Calculated properties

CH3C(C)O on Ru(10-15); rev-vdW-DF2; shortest adsorbate-to-substrate C–Ru bond distance: 2.00 Å; shortest adsorbate-to-substrate O–Ru bond distance: 2.12 Å; longest carbon-carbon bond length in the adsorbate: 1.50 Å; d_C–H of the adsorbed species: 1.10 Å; d_C–O of the adsorbed species: 1.35 Å